Computed values

amorphous La50Zr50 oxynitride with 25% N
functional: r²SCAN+rVV10
remark: a learned potential made the glass
density: 5.828 g/cm³
Young's modulus: 96.8 GPa
mean coordination of the cations: 6.07
mean bond length: 2.328 Å
formation energy: -3.14 eV/atom

amorphous W45B40Mo15
functional: r2SCAN meta-GGA
remark: a learned potential made the glass
density: 13.92 g/cm³
mean coordination: 11.3
mean bond length: 2.575 Å
formation energy: 0.00306 eV/atom